Calculated properties

Na4InBr5 (100) [I4/m, No. 87], 19.2 Å thick film; r2SCAN; surface energy 0.17 J/m2
ordered In0.4Ga0.2Al0.4Sb (100) [I-4m2, No. 119], 6.7 Å thick film; HSE06; surface energy 0.54 J/m2
VCu2 (10-10) [P6/mmm, No. 191], 7.2 Å thick film; r2SCAN+rVV10 (remark: doubtful: it includes the strain energy of another functional's geometry); surface energy 2.79 J/m2
Ti2Pt2Pd (100) [P4/mbm, No. 127], 3.6 Å thick film; HISS+SOC (remark: doubtful: it includes the strain energy of another functional's geometry); surface energy 2.07 J/m2